Relaxed structures from a DFT study of interstitial O near the interface of nitrided SiO2 on Si(110)

They can include metastable forms and reference structures, such as a clean host or a free molecule. Learned potentials proposed many of the starting structures, and made any amorphous part.

A periodic cell (H4N8O69Si155), relaxed in HSE06:
236
Lattice="10.8886 0 0 0 11.5491 0 -0.726 -0.4287 31.4864" pbc="T T T"
Si 1.334 7.781 0.55
Si 2.543 5.655 0.699
Si 7.744 1.77 0.877
Si 6.686 7.496 0.938
Si 2.818 9.538 0.897
Si 6.546 11.332 0.94
Si 7.97 5.518 0.953
Si 7.973 9.452 1.05
Si 1.262 11.355 0.995
Si 2.364 1.898 1.075
Si 1.089 3.867 1.09
Si 6.511 3.703 1.177
Si 10.793 7.616 2.609
Si 9.326 1.776 2.699
Si 3.84 5.715 2.74
Si 9.362 5.717 2.826
Si 3.805 1.774 2.943
Si 10.609 3.75 2.924
Si 5.312 7.539 2.854
Si 3.973 9.473 2.905
Si 9.374 9.495 2.912
Si 5.228 11.426 2.88
Si 10.74 11.418 2.885
Si 5.112 3.74 2.992
Si 7.988 1.803 4.674
Si 2.499 5.669 4.683
Si 1.149 7.585 4.652
Si 1.161 3.723 4.769
Si 6.627 3.742 4.779
Si 7.988 5.681 4.753
Si 6.626 7.576 4.788
Si 2.522 9.487 4.753
Si 7.987 9.494 4.805
Si 1.166 11.418 4.821
Si 6.639 11.433 4.756
Si 2.503 1.791 4.86
Si 9.332 1.804 6.632
Si 3.886 5.651 6.613
Si 10.694 7.58 6.618
Si 3.915 1.802 6.725
Si 5.269 3.735 6.694
Si 10.693 3.728 6.667
Si 9.34 5.654 6.678
Si 5.244 7.576 6.679
Si 3.89 9.5 6.672
Si 9.333 9.496 6.721
Si 5.265 11.419 6.679
Si 10.682 11.42 6.713
Si 2.535 5.649 8.544
Si 2.542 1.796 8.629
Si 7.972 1.796 8.571
Si 1.182 3.72 8.553
Si 6.622 3.729 8.606
Si 7.98 5.655 8.605
Si 1.174 7.572 8.551
Si 6.611 7.572 8.597
Si 2.529 9.501 8.59
Si 7.974 9.492 8.633
Si 1.173 11.426 8.617
Si 6.617 11.415 8.61
Si -0.19 3.716 10.438
Si -0.188 -0.129 10.532
Si 5.259 -0.138 10.541
Si 3.908 1.789 10.543
Si 9.338 1.79 10.499
Si 5.255 3.725 10.512
Si 9.346 5.65 10.527
Si 3.896 5.653 10.471
Si -0.178 7.571 10.497
Si 5.251 7.577 10.506
Si 3.886 9.496 10.514
Si 9.348 9.49 10.546
Si 1.198 3.712 12.305
Si 7.975 1.781 12.431
Si 6.632 3.715 12.411
Si 2.535 5.655 12.385
Si 1.164 7.573 12.438
Si 6.613 7.579 12.423
Si 2.529 9.498 12.439
Si 1.169 -0.13 12.454
Si 6.633 -0.149 12.465
Si 2.55 1.775 12.46
Si 7.974 5.655 12.458
Si 7.993 9.486 12.475
Si -0.228 3.719 14.127
Si 5.25 3.696 14.297
Si 3.927 5.636 14.284
Si 5.258 7.589 14.339
Si 5.324 -0.176 14.43
Si -0.203 -0.123 14.368
Si 3.956 1.731 14.367
Si 9.316 1.785 14.366
Si 9.332 5.648 14.393
Si -0.203 7.58 14.377
Si 3.899 9.514 14.353
Si 9.337 9.51 14.42
Si 1.241 3.649 15.889
Si 2.502 5.611 16.135
Si 2.524 1.755 16.222
Si 6.588 3.682 16.2
Si 1.258 7.583 16.224
Si 6.679 7.621 16.22
Si 1.081 -0.117 16.333
Si 7.946 1.777 16.317
Si 7.912 5.634 16.309
Si 2.519 9.556 16.255
Si 8.073 9.508 16.424
Si 6.604 -0.178 16.457
O 0.092 3.31 16.995
Si 3.92 5.632 17.961
Si 5.211 7.562 18.003
Si 5.228 3.715 18.083
Si 3.742 1.793 18.228
Si 9.324 5.714 18.187
Si -0.018 7.448 18.163
Si 3.774 9.376 18.23
Si -0.279 -0.061 18.326
Si 5.06 -0.102 18.342
Si 9.061 1.704 18.39
Si 10.352 3.667 18.43
Si 9.493 9.359 18.382
O 6.328 4.027 19.308
H 8.055 1.429 19.447
O 0.774 3.93 19.391
O 3.169 5.803 19.419
O 2.726 8.891 19.425
O 5.934 7.478 19.475
O 0.677 0.304 19.614
O 8.977 6.06 19.788
N 0.622 7.09 19.792
O 8.634 9.058 19.763
O 5.579 0.387 19.883
N 3.129 1.448 19.884
Si 1.832 8.078 20.529
Si 1.639 1.083 20.643
Si 4.582 1.305 20.829
Si 10.243 6.389 20.79
Si 5.977 4.06 20.899
Si 0.998 3.93 21.002
Si 3.419 5.696 21.018
O 4.935 2.861 21.091
Si 5.894 7.164 21.053
N 5.166 5.569 21.311
Si 8.522 8.505 21.29
O 0.903 2.354 21.368
O 1.094 9.254 21.373
O 2.47 4.456 21.459
O 7.39 7.384 21.547
N -0.278 4.918 21.645
O 7.302 3.591 21.718
N 2.805 7.176 21.68
O 9.813 7.629 21.751
O 2.007 0.112 21.867
O 5.105 8.321 21.873
O 8.267 9.825 22.16
O 4.64 0.696 22.317
O 8.218 0.954 22.351
Si 1.689 10.234 22.503
Si 7.766 2.465 22.814
Si 3.778 8.139 22.774
O 3.044 9.546 23.055
Si 8.021 11.067 23.136
Si 9.964 4.538 23.207
O 9.126 3.141 23.399
Si 5.481 0.789 23.696
O 6.439 2.141 23.745
O 8.954 5.693 23.697
O 0.636 10.452 23.672
O 6.513 11.085 23.736
O 0.443 4.48 24.085
O 4.207 7.583 24.236
O 9.036 10.877 24.369
O 6.724 6.874 24.546
O 4.391 0.69 24.898
Si -0.355 10.632 24.903
Si 8.128 6.195 24.998
Si 5.297 7.006 25.29
O 0.764 6.819 25.417
Si 0.901 5.187 25.455
O 4.778 5.553 25.704
O 9.021 7.33 25.713
O 0.038 0.404 25.755
O -0.209 9.311 25.832
O 2.368 4.636 25.858
H 7.843 5.073 25.902
Si -0.382 7.737 26.164
Si 4.13 -0.05 26.314
O 4.99 10.156 26.324
O -0.256 4.752 26.5
Si 3.805 4.706 26.636
O 5.507 7.763 26.717
O 2.614 11.055 26.726
O 4.647 3.333 26.854
Si -0.439 0.793 27.249
O 8.968 0.142 27.401
Si 5.611 9.194 27.448
O 4.697 0.857 27.51
O -0.458 2.372 27.507
O 7.138 9.668 27.683
O -0.276 7.48 27.757
Si -0.204 3.92 27.864
Si 4.843 2.33 28.111
O 3.542 5.344 28.104
Si 1.898 10.733 28.158
O 0.615 0.142 28.298
O 1.492 9.193 28.424
Si 8.199 10.659 28.377
O 1.245 4.159 28.513
O 9.58 4.529 28.873
O 4.791 9.223 28.871
O 6.201 2.296 28.988
Si 0.688 7.888 28.982
O 9.336 9.733 29.047
O 3.643 2.739 29.092
Si 2.298 5.217 29.142
O 1.735 6.71 29.272
O 2.958 11.054 29.356
O 7.437 0.003 29.483
O 8.595 2.389 29.828
Si 7.248 1.531 29.99
Si 3.989 10.003 30.061
Si 9.122 3.847 30.261
H 2.722 0.993 30.522
N -0.11 8.031 30.517
Si 3.437 3.12 30.647
Si 9.672 9.346 30.572
N 2.643 4.659 30.727
O 8.068 4.803 31.023
O 4.979 10.862 30.997
O 3.112 9.062 31.055
N 2.639 1.742 31.201
O -0.496 3.548 31.183
H 5.092 7.11 31.214
O 4.881 3.369 31.302
O 8.284 8.942 31.265
O -0.558 10.662 31.263

A periodic cell (H4N8O69Si155, charge -1, net moment 1 μB), relaxed in HSE06:
236
Lattice="10.8886 0 0 0 11.5491 0 -0.726 -0.4287 31.4864" pbc="T T T"
Si 1.332 7.782 0.564
Si 2.539 5.654 0.706
Si 7.741 1.769 0.877
Si 6.685 7.494 0.941
Si 2.819 9.539 0.9
Si 6.541 11.331 0.943
Si 7.969 5.515 0.956
Si 1.262 11.356 1.001
Si 2.366 1.898 1.075
Si 1.087 3.864 1.101
Si 7.97 9.453 1.054
Si 6.508 3.702 1.18
Si 10.79 7.617 2.616
Si 9.324 1.778 2.699
Si 3.834 5.715 2.747
Si 9.361 5.716 2.826
Si 3.802 1.776 2.945
Si 10.61 3.75 2.939
Si 5.309 7.539 2.856
Si 3.972 9.475 2.908
Si 9.371 9.496 2.915
Si 5.226 11.428 2.883
Si 10.738 11.42 2.888
Si 5.109 3.742 2.994
Si 7.985 1.807 4.672
Si 2.495 5.671 4.692
Si 1.145 7.588 4.657
Si 1.157 3.725 4.792
Si 6.622 3.745 4.782
Si 7.986 5.682 4.752
Si 6.621 7.576 4.79
Si 2.519 9.489 4.754
Si 7.982 9.496 4.807
Si 1.162 11.421 4.824
Si 6.636 11.437 4.759
Si 2.499 1.793 4.863
Si 9.328 1.81 6.628
Si 3.879 5.653 6.624
Si 10.688 7.583 6.62
Si 3.908 1.806 6.728
Si 5.263 3.739 6.697
Si 10.691 3.732 6.697
Si 9.336 5.656 6.676
Si 5.239 7.578 6.682
Si 3.886 9.504 6.671
Si 9.325 9.499 6.724
Si 5.261 11.424 6.682
Si 10.676 11.423 6.714
Si 1.167 -0.118 8.615
Si 2.536 1.802 8.632
Si 7.969 1.804 8.561
Si 1.172 3.725 8.599
Si 6.616 3.735 8.609
Si 2.527 5.652 8.559
Si 7.977 5.659 8.6
Si 1.166 7.577 8.554
Si 6.604 7.573 8.6
Si 2.522 9.505 8.585
Si 7.965 9.496 8.637
Si 6.612 11.424 8.613
Si -0.194 -0.122 10.528
Si 5.248 -0.128 10.54
Si 3.894 1.801 10.547
Si 9.336 1.799 10.483
Si -0.189 3.725 10.507
Si 5.248 3.731 10.516
Si 3.88 5.65 10.49
Si 9.34 5.654 10.52
Si -0.183 7.577 10.5
Si 5.237 7.576 10.505
Si 3.885 9.502 10.501
Si 9.34 9.497 10.548
Si 1.176 -0.122 12.439
Si 7.957 1.782 12.389
Si 1.164 3.718 12.425
Si 6.617 3.718 12.421
Si 2.529 5.649 12.419
Si 7.961 5.663 12.434
Si 1.18 7.585 12.428
Si 6.603 7.585 12.413
Si 2.536 9.512 12.422
Si 6.611 -0.139 12.466
Si 2.542 1.795 12.467
Si 7.979 9.492 12.472
Si -0.199 -0.141 14.341
Si 9.308 1.751 14.298
Si -0.279 3.706 14.276
Si 5.243 3.698 14.323
Si 3.933 5.645 14.311
Si 9.341 5.681 14.341
Si 5.246 7.606 14.322
Si 3.908 9.534 14.331
Si 5.302 -0.135 14.435
Si 3.898 1.757 14.395
Si -0.174 7.588 14.363
Si 9.337 9.5 14.404
Si 1.127 3.675 16.108
Si 6.715 3.726 16.134
Si 2.506 5.583 16.147
Si 7.965 1.756 16.22
Si 7.925 5.722 16.218
Si 1.298 7.579 16.21
Si 6.628 7.655 16.213
Si 2.547 9.543 16.232
Si 1.1 -0.153 16.293
Si 2.469 1.752 16.258
Si 8.047 9.535 16.393
Si 6.567 -0.153 16.464
Si -0.249 3.805 17.988
Si 9.399 5.755 18.013
Si 5.1 7.504 17.952
Si 9.316 1.861 18.123
Si 5.515 3.693 18.084
Si 3.563 4.946 18.118
Si 0.002 7.521 18.129
Si 3.772 9.397 18.228
Si -0.241 -0.054 18.279
Si 4.965 -0.004 18.308
Si 3.627 2.047 18.3
Si 9.478 9.403 18.333
O 2.81 3.529 18.542
H 8.429 1.914 19.319
O 6.516 4.088 19.359
O 0.561 4.2 19.36
O 3.278 5.952 19.394
O 5.863 7.35 19.393
O 2.712 8.957 19.437
O 0.697 0.246 19.596
O 9.064 5.94 19.646
O 8.612 9.067 19.704
O 5.623 0.387 19.83
N 0.632 7.126 19.754
N 3.16 1.328 19.925
Si 1.827 8.107 20.514
Si 1.643 1.059 20.623
Si 10.252 6.352 20.705
Si 4.628 1.272 20.796
Si 0.951 3.972 20.899
Si 6.014 4.057 20.908
O 4.981 2.841 21.023
Si 3.418 5.714 21
Si 5.879 7.119 20.984
O 0.871 2.387 21.185
Si 8.509 8.486 21.216
N 5.157 5.543 21.324
O 2.436 4.481 21.365
O 7.39 7.341 21.427
O 1.084 9.259 21.396
N -0.273 4.944 21.659
N 2.808 7.196 21.669
O 9.788 7.595 21.658
O 7.299 3.599 21.796
O 5.136 8.304 21.814
O 1.881 0.167 21.945
O 8.251 9.786 22.126
O 4.696 0.689 22.302
O 8.233 0.938 22.351
Si 1.697 10.239 22.512
Si 3.808 8.164 22.72
Si 7.794 2.449 22.839
O 3.11 9.595 22.976
Si 8.036 11.034 23.103
Si 9.979 4.543 23.199
O 9.161 3.13 23.409
Si 5.514 0.763 23.688
O 8.96 5.686 23.713
O 6.54 11.052 23.737
O 6.48 2.105 23.788
O 0.72 10.339 23.767
O 0.451 4.485 24.096
O 4.231 7.632 24.202
O 9.075 10.834 24.318
O 6.726 6.871 24.539
O 4.404 0.667 24.88
Si -0.343 10.594 24.915
Si 8.118 6.173 25.001
Si 5.293 7.028 25.262
O 0.75 6.823 25.448
Si 0.892 5.19 25.463
O 4.745 5.586 25.685
O 0.027 0.388 25.752
O 9 7.296 25.753
O 2.356 4.64 25.88
H 7.81 5.048 25.893
O -0.262 9.303 25.897
Si -0.409 7.721 26.197
Si 4.13 -0.05 26.301
O 5.012 10.173 26.343
O -0.263 4.746 26.51
Si 3.8 4.73 26.636
O 5.507 7.771 26.702
O 2.619 11.033 26.716
O 4.66 3.368 26.86
Si -0.438 0.783 27.244
O 8.965 0.143 27.408
O 4.665 0.883 27.493
O -0.446 2.361 27.514
Si 5.619 9.19 27.451
O 7.148 9.65 27.697
O -0.293 7.459 27.791
Si -0.201 3.912 27.869
Si 4.837 2.347 28.103
O 3.539 5.361 28.11
Si 1.901 10.719 28.149
O 0.62 0.131 28.291
O 1.49 9.181 28.425
Si 8.202 10.655 28.382
O 1.246 4.16 28.523
O 9.583 4.516 28.882
O 4.797 9.212 28.876
O 6.195 2.289 28.982
Si 0.683 7.883 28.997
O 3.641 2.755 29.09
Si 2.298 5.219 29.15
O 9.344 9.739 29.056
O 1.733 6.709 29.294
O 2.962 11.044 29.347
O 7.429 -0.002 29.483
O 8.587 2.382 29.828
Si 7.238 1.526 29.989
Si 3.99 9.996 30.06
Si 9.117 3.837 30.267
H 2.718 0.993 30.516
N -0.111 8.035 30.532
Si 3.436 3.122 30.648
Si 9.671 9.35 30.582
N 2.643 4.66 30.735
O 8.061 4.797 31.021
O 4.976 10.859 30.997
O 3.109 9.059 31.055
N 2.635 1.742 31.196
O -0.509 3.534 31.2
H 5.096 7.109 31.213
O 4.882 3.363 31.301
O 8.279 8.947 31.266
O -0.561 10.667 31.27

A periodic cell (H4N8O69Si155, charge +1, net moment 1 μB), relaxed in HSE06:
236
Lattice="10.8886 0 0 0 11.5491 0 -0.726 -0.4287 31.4864" pbc="T T T"
Si 1.336 7.781 0.538
Si 2.544 5.654 0.689
Si 7.747 1.77 0.87
Si 7.968 5.518 0.945
Si 6.683 7.496 0.931
Si 2.819 9.538 0.889
Si 6.547 11.334 0.933
Si 7.971 9.451 1.042
Si 1.26 11.354 0.988
Si 2.36 1.897 1.066
Si 1.088 3.869 1.083
Si 6.512 3.702 1.172
Si 10.795 7.615 2.599
Si 9.324 1.777 2.691
Si 3.841 5.715 2.732
Si 9.363 5.719 2.817
Si 5.312 7.538 2.848
Si 3.803 1.775 2.936
Si 10.608 3.748 2.918
Si 3.972 9.475 2.901
Si 9.374 9.495 2.906
Si 5.228 11.425 2.874
Si 10.739 11.416 2.88
Si 5.112 3.738 2.988
Si 1.147 7.586 4.642
Si 7.989 1.8 4.668
Si 2.5 5.666 4.674
Si 7.989 5.678 4.744
Si 2.522 9.484 4.748
Si 1.16 3.724 4.761
Si 6.626 3.742 4.774
Si 6.625 7.577 4.782
Si 7.989 9.492 4.798
Si 1.164 11.419 4.815
Si 6.637 11.434 4.75
Si 2.503 1.788 4.854
Si 9.33 1.805 6.627
Si 3.884 5.653 6.606
Si 10.696 7.575 6.61
Si 3.913 1.803 6.72
Si 5.269 3.732 6.689
Si 10.693 3.724 6.661
Si 9.338 5.656 6.671
Si 5.246 7.572 6.674
Si 3.888 9.502 6.667
Si 9.332 9.498 6.717
Si 5.266 11.415 6.674
Si 10.684 11.416 6.71
Si 1.179 3.722 8.549
Si 2.537 5.645 8.541
Si 1.171 7.575 8.547
Si 2.545 1.791 8.626
Si 7.974 1.791 8.568
Si 6.62 3.731 8.602
Si 7.982 5.651 8.601
Si 6.609 7.574 8.594
Si 2.532 9.495 8.588
Si 7.976 9.486 8.63
Si 1.171 11.428 8.615
Si 6.614 11.417 8.607
Si -0.189 3.712 10.435
Si -0.186 -0.134 10.533
Si 5.262 -0.144 10.542
Si 3.906 1.791 10.543
Si 9.336 1.793 10.498
Si 5.258 3.72 10.511
Si 3.893 5.655 10.47
Si 9.343 5.652 10.526
Si -0.176 7.566 10.496
Si 5.255 7.571 10.507
Si 3.884 9.498 10.515
Si 9.344 9.493 10.547
Si 1.194 3.715 12.306
Si 7.978 1.775 12.435
Si 6.63 3.717 12.413
Si 2.537 5.65 12.386
Si 1.161 7.576 12.44
Si 6.613 7.58 12.427
Si 2.531 9.494 12.441
Si 1.166 -0.125 12.457
Si 6.63 -0.146 12.468
Si 2.552 1.772 12.462
Si 7.98 5.648 12.461
Si 7.996 9.48 12.479
Si -0.228 3.713 14.129
Si 5.252 3.692 14.302
Si 3.923 5.638 14.29
Si 5.261 7.585 14.345
Si 5.325 -0.179 14.436
Si -0.201 -0.126 14.373
Si 3.954 1.733 14.37
Si 9.312 1.788 14.373
Si 9.331 5.651 14.402
Si -0.199 7.575 14.383
Si 3.898 9.516 14.357
Si 9.335 9.513 14.427
Si 1.238 3.647 15.897
Si 2.501 5.606 16.141
Si 2.528 1.749 16.23
Si 6.588 3.685 16.205
Si 1.256 7.585 16.232
Si 6.678 7.624 16.226
Si 1.077 -0.115 16.34
Si 7.948 1.774 16.328
Si 7.914 5.632 16.318
Si 2.52 9.553 16.258
Si 8.076 9.505 16.432
Si 6.601 -0.175 16.462
O 0.093 3.299 17.001
Si 3.916 5.635 17.97
Si 5.213 7.563 18.012
Si 5.234 3.716 18.092
Si 3.738 1.801 18.238
Si 9.326 5.711 18.197
Si -0.016 7.444 18.174
Si 3.768 9.378 18.237
Si -0.279 -0.061 18.335
Si 5.061 -0.103 18.35
Si 9.059 1.706 18.402
Si 10.356 3.664 18.439
Si 9.492 9.359 18.394
O 6.332 4.036 19.31
O 0.778 3.929 19.395
O 3.168 5.797 19.424
O 2.723 8.884 19.422
H 8.052 1.428 19.457
O 5.93 7.486 19.482
O 0.681 0.307 19.614
O 8.976 6.06 19.792
N 0.62 7.089 19.798
O 8.634 9.055 19.767
O 5.581 0.394 19.88
N 3.131 1.446 19.884
Si 1.831 8.078 20.538
Si 1.641 1.082 20.65
Si 4.585 1.308 20.835
Si 10.241 6.387 20.799
Si 5.98 4.064 20.906
Si 0.998 3.931 21.011
Si 3.42 5.696 21.027
O 4.932 2.867 21.081
Si 5.893 7.169 21.063
N 5.166 5.572 21.314
Si 8.522 8.508 21.3
O 0.904 2.353 21.369
O 1.095 9.258 21.372
O 2.471 4.455 21.463
O 7.391 7.384 21.549
N -0.28 4.916 21.646
O 7.303 3.588 21.719
N 2.806 7.177 21.684
O 9.814 7.631 21.755
O 2.016 0.11 21.866
O 5.102 8.326 21.877
O 8.265 9.83 22.162
O 4.645 0.7 22.319
O 8.218 0.954 22.356
Si 1.687 10.236 22.509
Si 7.767 2.464 22.821
Si 3.777 8.14 22.784
O 3.039 9.544 23.063
Si 8.02 11.068 23.144
Si 9.964 4.538 23.215
O 9.127 3.141 23.403
Si 5.482 0.791 23.703
O 6.438 2.144 23.748
O 8.953 5.694 23.697
O 0.627 10.462 23.667
O 6.511 11.086 23.74
O 0.448 4.481 24.081
O 4.208 7.579 24.24
O 9.032 10.873 24.377
O 6.727 6.879 24.546
O 4.388 0.692 24.898
Si -0.355 10.636 24.907
Si 8.131 6.201 25.001
Si 5.301 7.005 25.293
O 0.771 6.822 25.411
Si 0.907 5.19 25.452
O 4.786 5.549 25.702
O 9.028 7.339 25.706
O 0.037 0.41 25.756
O -0.197 9.314 25.833
O 2.372 4.637 25.855
H 7.849 5.083 25.908
Si -0.375 7.74 26.159
Si 4.128 -0.051 26.314
O 4.982 10.152 26.32
O -0.253 4.756 26.495
Si 3.809 4.704 26.632
O 5.508 7.761 26.72
O 2.611 11.06 26.727
O 4.647 3.329 26.85
Si -0.44 0.798 27.249
O 8.967 0.147 27.401
Si 5.609 9.194 27.445
O 4.702 0.852 27.511
O -0.459 2.376 27.508
O 7.135 9.672 27.679
O -0.269 7.478 27.752
Si -0.203 3.925 27.859
Si 4.844 2.328 28.106
O 3.546 5.342 28.101
Si 1.896 10.738 28.158
O 0.612 0.146 28.3
O 1.493 9.197 28.427
Si 8.198 10.661 28.371
O 1.244 4.165 28.512
O 9.58 4.534 28.868
O 4.792 9.226 28.871
O 6.202 2.298 28.987
Si 0.692 7.888 28.976
O 9.334 9.732 29.042
O 3.644 2.736 29.089
Si 2.301 5.22 29.136
O 1.742 6.714 29.277
O 2.955 11.058 29.358
O 7.439 0.002 29.485
O 8.597 2.391 29.828
Si 7.25 1.531 29.981
Si 3.989 10.007 30.056
Si 9.12 3.852 30.253
H 2.72 0.993 30.516
N -0.109 8.03 30.513
Si 3.437 3.119 30.64
Si 9.67 9.344 30.565
N 2.645 4.659 30.723
O 8.065 4.806 31.018
O 4.979 10.867 30.995
O 3.117 9.065 31.057
N 2.638 1.741 31.198
O -0.501 3.557 31.184
H 5.084 7.107 31.211
O 4.879 3.367 31.304
O 8.286 8.936 31.265
O -0.563 10.659 31.263
